Q: What does r²SCAN give for Au5InGe (P4/mmm)?
A: The electronic DOS in a window of about ±0.4 eV centered on the Fermi energy is 0.304 states/eV per atom.